DFT results

r2SCAN+rVV10 gives wurtzite ZnSe, 180° domain wall, (11-20) wall plane (inversion domain wall, armchair type) (remark: not checked against measurements) a wall energy of 177.2 mJ/m², a barrier for the whole wall to move one step of 125.2 mJ/m², a field that removes the barrier for the whole wall to move at 0 K of 24 MV/cm and a change in polarization across the wall of 116.6 μC/cm². DFT-r2SCAN predicts that the 180° polarization domain wall on the (100) plane of orthorhombic Hf0.5Zr0.5O2 (space group No. 29, Pca2_1) (with the tetragonal pattern reversed and the polar layers shifted by half a cell, cations ordered in planes that alternate along c) (remark: not checked against measurements; the cell's two walls differ) has a wall energy of 818.1 mJ/m² and a barrier for the whole wall to move one step (with oxygen staying in its cation tetrahedron) of 290.0 mJ/m². r2SCAN on r2SCAN+rVV10 geometries predicts that wurtzite Al0.926Y0.037B0.037N, 180° domain wall, (10-10) wall plane (zigzag IDB* wall, 1 random configuration, cell size 216 sites) (remark: not checked against measurements) has a wall energy of 222 mJ/m² and a mean barrier for the wall to move one step, held flat of 523 mJ/m². r2SCAN+rVV10 predicts that the 180° polarization domain wall on the (110) plane of orthorhombic HfO2 (space group No. 29, Pca2_1) (a twin that exchanges a and b, by the operation (b,a,-c)) (remark: not checked against measurements) has a wall energy of 565.8 mJ/m², a barrier for the whole wall to move one step (with oxygen staying in its cation tetrahedron) of 112.3 mJ/m², a field that removes the barrier for the whole wall to move at 0 K (with oxygen staying in its cation tetrahedron) of 15 MV/cm, a change in polarization across the wall (with oxygen staying in its cation tetrahedron) of 108.0 μC/cm² and an expansion across the wall of 6 pm. LDA on r2SCAN+rVV10 geometries predicts that the 180° polarization domain wall on the (010) plane of orthorhombic ZrO2 (space group No. 29, Pca2_1) (ε_biax = -2% in the plane ⊥ polar axis, tetragonal pattern kept, polar layers shifted by ½ cell) (remark: not checked against measurements) has a wall energy of 288.8 mJ/m² and a barrier for the whole wall to move one step (with oxygen staying in its cation tetrahedron) of 12.2 mJ/m². r2SCAN on r2SCAN+rVV10 geometries predicts that wurtzite Al0.870La0.130N, 180° domain wall, (10-10) wall plane (zigzag IDB* wall, 1 random configuration, cell size 216 sites) (remark: not checked against measurements; the walls aren't all flat) has a wall energy of 186 mJ/m² and a mean barrier for the wall to move one step, held flat of 561 mJ/m². DFT-r2SCAN gives wurtzite ZnO, 180° domain wall, (11-20) wall plane (a-plane (armchair) inversion domain boundary, +4% basal-plane biaxial strain) (remark: not checked against measurements) a wall energy of 139.1 mJ/m², a barrier for the whole wall to move one step of 68.4 mJ/m² and a change in polarization across the wall of 135.1 μC/cm². LDA on r2SCAN+rVV10 geometries predicts that the 180° polarization domain wall on the (010) plane of orthorhombic Hf0.875Zr0.125O2 (space group No. 29, Pca2_1) (tetragonal distortion pattern preserved across the wall, polar layers aligned, single random configuration of 216 sites) (remark: not checked against measurements) has a wall energy of 431 mJ/m² and a mean barrier for the wall to move one step, held flat (with oxygen staying in its cation tetrahedron) of 52 mJ/m². PBEsol on r2SCAN+rVV10 geometries gives the (11-20) 180° domain wall in R3c LiNb0.250Ta0.750O3 (the Y wall, one random arrangement of 220 sites) (remark: not checked against measurements) a wall energy of 86 mJ/m² and a mean barrier for the wall to move one step, held flat of 24 mJ/m². DFT-r2SCAN gives wurtzite CuI, 180° domain wall, (31-40) wall plane (kinked IDB*, kink spacing 3½ cells, migrating by kink motion, +3% biaxial strain perpendicular to the polar axis) (remark: not checked against measurements) a wall energy of 43.9 mJ/m², a barrier for the whole wall to move one step of 23.4 mJ/m² and a change in polarization across the wall of 48.7 μC/cm². HSE06 on r2SCAN+rVV10 geometries predicts that wurtzite ZnS, 180° domain wall, (11-20) wall plane (a-plane (armchair) inversion domain boundary, +4% basal-plane biaxial strain) (remark: not checked against measurements) has a wall energy of 112.1 mJ/m² and a barrier for the whole wall to move one step of 104.0 mJ/m². HSE06 on r2SCAN+rVV10 geometries predicts that wurtzite Al0.917Sc0.083N, 180° domain wall, (10-10) wall plane (zigzag IDB* wall, 1 random configuration, cell size 216 sites) (remark: not checked against measurements) has a wall energy of 205 mJ/m² and a mean barrier for the wall to move one step, held flat of 507 mJ/m². LDA on r2SCAN+rVV10 geometries gives wurtzite Al0.917Mg0.042Zr0.042N, 180° domain wall, (11-20) wall plane (inversion domain boundary of armchair type, one random atomic arrangement on 240 sites, no configurational averaging) (remark: not checked against measurements) a wall energy of 278 mJ/m² and a mean barrier for the wall to move one step, held flat of 274 mJ/m². HSE06 on r2SCAN+rVV10 geometries gives the 180° domain wall on (11-20) in wurtzite Zn0.750Ca0.250O (the armchair inversion boundary, one random arrangement of 240 sites) (remark: not checked against measurements) a wall energy of 138 mJ/m² and a mean barrier for the wall to move one step, held flat of 85 mJ/m². HSE06 on r2SCAN+rVV10 geometries gives wurtzite BN, 180° domain wall, (11-20) wall plane (a-plane (armchair) inversion domain boundary, -2% basal-plane biaxial strain) (remark: not checked against measurements) a wall energy of 1036.9 mJ/m² and a barrier for the whole wall to move one step of 1055.9 mJ/m². DFT-PBEsol predicts that wurtzite AlN, 180° domain wall, (11-20) wall plane (a-plane (armchair) inversion domain boundary, -4% basal-plane biaxial strain) (remark: not checked against measurements) has a wall energy of 357.9 mJ/m², a barrier for the whole wall to move one step of 428.5 mJ/m² and a change in polarization across the wall of 308.6 μC/cm².